Computed values

1. gas-phase protolysis MnCp2 + HCl → MnCpCl + CpH: ωB97X-D3(BJ) length of the newly formed Mn–Cl bond in the first product 2.21 angstrom, Mayer bond order (MBO) of the newly formed Mn–Cl bond in the first product 0.99, first product's Hirshfeld charge on manganese 0.42 e, H–C internuclear separation for the new bond in the second-listed product 1.11 angstrom, second-product Mayer bond order for the newly created H–C bond 0.92